DFT results

Task: estimate the DFT (PBEsol) result for MgV₃N (space group Pm3̄m, #221).
Answer: D(E) averaged from about 0.2 eV below to about 0.2 eV above EF 1.456 states/eV per atom, modulus of rigidity (Hill average) 50.45 GPa, VRH Young's modulus 139.2 GPa, c11 256.3 GPa, c12 161.2 GPa and c44 52.48 GPa

Q: What does AM05 give for La₃YO (space group Pm3̄m, #221) (at p = 1.5 GPa)?
A: The D(E) averaged from about 0.2 eV below to about 0.2 eV above EF is 0.821 states/eV per atom.

Task: estimate the LAK result for Ga₂SbS₄ (space group I4/m, #87) ((001)-plane biaxial strain: +1.6%) (remark: doubtful: a missing or small moment may come from starting with too little spin, or none).
Answer: D(E) averaged from about 0.2 eV below to about 0.2 eV above EF 0.689 states/eV per atom

Q: What does MS-PBEl give for A15 Nb₃Si (under uniaxial strain of +1% in the [110] direction)?
A: The D(E) averaged from about 0.2 eV below to about 0.2 eV above EF is 1.302 states/eV per atom, the strain energy per atom is 0.945 meV per atom and the stress along the uniaxial loading direction (positive for tension) is 2.004 GPa.

Q: What does PBEsol+SOC give for InPbSb₂ (space group R3̄m, #166)?
A: The D(E) averaged from about 0.2 eV below to about 0.2 eV above EF is 0.580 states/eV per atom and the ⟨vF⟩ is 8.399 10⁵ m/s.

Task: estimate the LDA+U result for CuSc₂O (space group R3m, #160).
Answer: D(E) averaged from about 0.2 eV below to about 0.2 eV above EF 0.787 states/eV per atom and ⟨vF⟩ 2.502 10⁵ m/s

Q: What does HSE12+SOC give for Ir2PdAl3 (space group P4/mmm) (on the lattice of Ir2PdGa3)?
A: The D(E) averaged from about 0.2 eV below to about 0.2 eV above EF is 0.132 states/eV per atom.

Q: What does DFT (PBEsol) give for CaAg₂Ga₃ (space group P6/mmm, #191)?
A: The D(E) averaged from about 0.2 eV below to about 0.2 eV above EF is 0.269 states/eV per atom.

Task: estimate the HSE06 hybrid DFT result for Al₃Zr (zirconium trialuminide) (space group P4/mmm, #123).
Answer: D(E) averaged from about 0.2 eV below to about 0.2 eV above EF 0.559 states/eV per atom and ⟨vF⟩ 5.816 10⁵ m/s

Q: What does r2SCAN meta-GGA give for YCoGa₅ (space group P4/mmm, #123)?
A: The D(E) averaged from about 0.2 eV below to about 0.2 eV above EF is 0.257 states/eV per atom.

Task: estimate the AM05 result for NbWS₄ (space group Amm2, #38).
Answer: D(E) averaged from about 0.2 eV below to about 0.2 eV above EF 0.435 states/eV per atom

Task: estimate the r2SCAN meta-GGA result for Hf3ZrSn2 (space group P-4m2) (-0.5% biaxial strain in the (001) plane).
Answer: D(E) averaged from about 0.2 eV below to about 0.2 eV above EF 0.653 states/eV per atom, strain energy per atom 0.530 meV per atom and mean in-plane normal stress in the tension-positive convention -0.761 GPa

Q: What does MS0 give for NbZr2TiN2 (space group Amm2) (on the lattice of HfZr2TiN2)?
A: The D(E) averaged from about 0.2 eV below to about 0.2 eV above EF is 0.448 states/eV per atom.

Q: What does r2SCAN meta-GGA give for K₃BiSe₄ (space group C2/m, #12) (same cell size and shape as Ag₃BiSe₄)?
A: The D(E) averaged from about 0.2 eV below to about 0.2 eV above EF is 0.533 states/eV per atom.

Task: estimate the HSE06 hybrid DFT result for TiPtZn (space group Cmcm, #63).
Answer: D(E) averaged from about 0.2 eV below to about 0.2 eV above EF 0.255 states/eV per atom, modulus of rigidity (Hill average) 53.39 GPa, VRH Young's modulus 145.2 GPa, Poisson's ratio νH in the Hill approximation 0.360, longitudinal wave velocity of the polycrystalline aggregate 4.687 km/s and S-wave velocity of the polycrystalline material 2.192 km/s

Q: What does DFT (PBEsol) give for Cd4SnS5 (space group I4/mmm) (at 0.5 GPa)?
A: The D(E) averaged from about 0.2 eV below to about 0.2 eV above EF is 0.129 states/eV per atom.

Task: estimate the HSE06 hybrid DFT result for Fe₃Ga (space group Immm, #71) (under uniaxial strain of +2% in the [010] direction).
Answer: D(E) averaged from about 0.2 eV below to about 0.2 eV above EF 0.364 states/eV per atom, spin polarization near the Fermi level -39.74 %, highest spin moment of any atom 3.136 Bohr magnetons, strain energy per atom 1.122 meV per atom and stress along the uniaxial loading direction (positive for tension) 1.505 GPa
Measurements on unstrained Fe3Ga (Fm-3m) find an ordered moment of 1.5 μB (for Fe, 298 K, site A).

Q: What does r2SCAN meta-GGA give for AgGaSe₂ (silver selenogallate) (space group Pmn2₁, #31)?
A: The D(E) averaged from about 0.2 eV below to about 0.2 eV above EF is 0.034 states/eV per atom and the E − E(I4̄2d) is 88.94 meV per atom.

Q: What does r2SCAN+SOC give for SrAuPtSi₂ (space group I4̄m2, #119) (same cell size and shape as SrAuCuSi₂)?
A: The D(E) averaged from about 0.2 eV below to about 0.2 eV above EF is 0.448 states/eV per atom.

Task: estimate the PBEsol+SOC result for ZrNi3B (space group Pm-3m).
Answer: D(E) averaged from about 0.2 eV below to about 0.2 eV above EF 0.933 states/eV per atom

Q: What does DFT-LDA give for Cr₃MnGa₂ (space group P4mm, #99)?
A: The D(E) averaged from about 0.2 eV below to about 0.2 eV above EF is 0.721 states/eV per atom.

Q: What does HSE06 hybrid DFT give for ScCuIn (space group F4̄3m, #216)?
A: The D(E) averaged from about 0.2 eV below to about 0.2 eV above EF is 0.845 states/eV per atom and the ⟨vF⟩ is 3.686 10⁵ m/s.

Q: What does WC give for Au₂SiSb (space group R3m, #160) (same cell size and shape as Au₂GaSb)?
A: The D(E) averaged from about 0.2 eV below to about 0.2 eV above EF is 0.465 states/eV per atom and the ⟨vF⟩ is 8.623 10⁵ m/s.

Task: estimate the PBEsol+SOC result for Pd2CuZn (space group C2/m).
Answer: D(E) averaged from about 0.2 eV below to about 0.2 eV above EF 0.438 states/eV per atom

Q: What does TPSS give for ScTiP (space group P4/nmm, #129)?
A: The D(E) averaged from about 0.2 eV below to about 0.2 eV above EF is 0.921 states/eV per atom.

Q: What does PBEsol+D3 give for LaAuZn2Ga (space group I4mm)?
A: The D(E) averaged from about 0.2 eV below to about 0.2 eV above EF is 0.518 states/eV per atom.

Q: What does HSE06 hybrid DFT give for HfIrPtNi (space group Pmmm) (on the lattice of TiIrPtNi)?
A: The D(E) averaged from about 0.2 eV below to about 0.2 eV above EF is 0.176 states/eV per atom, the spin polarization near the Fermi level is -50.37 % and the highest spin moment of any atom is 0.740 Bohr magnetons.

Q: What does HSE12s give for CaMg₂Al₂ (space group I4/mmm, #139)?
A: The D(E) averaged from about 0.2 eV below to about 0.2 eV above EF is 0.382 states/eV per atom.

Task: estimate the rev-vdW-DF2 result for Ti₂NbSi₂ (space group P4/mbm, #127) (under uniaxial strain of +3% in the [110] direction).
Answer: D(E) averaged from about 0.2 eV below to about 0.2 eV above EF 0.486 states/eV per atom, strain energy per atom 10.82 meV per atom and stress along the uniaxial loading direction (positive for tension) 7.397 GPa

Task: estimate the HSE06 hybrid DFT result for Sn2GeSi (space group Pmm2) (-0.75% uniaxial strain along [010]).
Answer: D(E) averaged from about 0.2 eV below to about 0.2 eV above EF 0.016 states/eV per atom

Q: What does HSE06 hybrid DFT give for ScPtGa (space group P6₃/mmc, #194) (same cell size and shape as TiPtGa)?
A: The D(E) averaged from about 0.2 eV below to about 0.2 eV above EF is 0.253 states/eV per atom.

Task: estimate the optB86b-vdW result for RbAg₂F₃ (space group Immm, #71) (same cell size and shape as RbNa₂F₃).
Answer: D(E) averaged from about 0.2 eV below to about 0.2 eV above EF 0.116 states/eV per atom